Simulation summary

- monoclinic Ca5S4Se (space group C2/m), +0.75% shear, axes [001] and [010]: DFT (PBEsol) direction-averaged hole mass mh (harmonic mean) 0.491 m₀, elastic strain energy 0.193 meV/atom, shearing stress (τ) 0.360 GPa
- monoclinic Y6As2SbBi3 (space group C2/m), -4.5% [100] uniaxial strain: rev-vdW-DF2 average DOS within approximately ±0.4 eV of the Fermi level 0.176 states/eV per atom